First-principles data

| Formula | Symmetry | Method | Remark | Energy of mixing from W and Au in the Im-3m structure [meV/atom] |
|---|---|---|---|---|
| W3Au5 | Im-3m, No. 229 | DFT (r2SCAN) | doubtful: the cell and its end members may not have kept one structure | 792.4 |